Computed values

## Ba2AlNbO6 (barium aluminum niobate) (Fm-3m), +1% biaxial strain parallel to (111)
HSE06 hybrid DFT results
computed smallest direct gap: 4.525 eV
energy relative to the unstrained cell: 2.774 meV/atom
mean in-plane stress, positive in tension: 3.912 GPa

## Ba6SbP5 (P31m)
B3PW91 results
computed smallest direct gap: 1.715 eV